DFT results

Q: What does r2SCAN give for hexagonal Hf2PTe in P6_3/mmc, No. 194?
A: The C11 is 176 GPa, the C12 is 74.4 GPa, the C13 is 81.1 GPa, the C33 is 194 GPa and the C44 is 84.7 GPa.

Task: estimate the r2SCAN result for rhombohedral silver hexafluorophosphate in R-3, No. 148.
Answer: C15 7.2 GPa

Q: What does r2SCAN give for monoclinic YMg3Zn in P2_1/m, No. 11?
A: The C46 is -3.8 GPa.

Task: estimate the r2SCAN result for cubic HfMn4Zn in F-43m, No. 216.
Answer: C11 140 GPa, C12 27.2 GPa and C44 74.4 GPa

Task: estimate the r²SCAN+U result for rhombohedral Fe(H2PO4)3 in R-3c, No. 167.
Answer: C11 63.7 GPa, C12 22.4 GPa, C13 33.6 GPa, C33 53.6 GPa, C44 26.6 GPa and C14 -13.5 GPa

Q: What does r2SCAN give for tetragonal Ba2WMoO8 in I-4, No. 82?
A: The C11 is 98.3 GPa, the C12 is 56.8 GPa, the C13 is 44.8 GPa, the C33 is 85.9 GPa, the C44 is 28.5 GPa and the C66 is 34.9 GPa.

Task: estimate the r2SCAN result for CaBi(BF4)F6 in P21/c.
Answer: C44 26.7 GPa, C55 9.6 GPa, C66 16.3 GPa, C15 4.1 GPa, C25 -0.7 GPa and C35 6.7 GPa

Task: estimate the r²SCAN+U result for orthorhombic cesium manganate in Pnma, No. 62.
Answer: C11 43.1 GPa, C12 18.5 GPa, C13 17.3 GPa, C22 42.6 GPa, C23 17.0 GPa and C33 40.0 GPa